First-principles data

Ba2LaIrO6 [R-3], -2.4% biaxial strain in the (0001) plane by PBE → net magnetization 0.20 μ_B/atom
Sr2TiRuO6 [P4/mmm], at a pressure of 2 GPa by AM05 (remark: doubtful) → net magnetization 0.00 μ_B/atom
Fe2SiO4 (iron(II) orthosilicate) [Fmm2] by PBE → net magnetization 0.00 μ_B/atom
Na3Fe2O4 [Cmcm] by PBE+U → net magnetization 0.11 μ_B/atom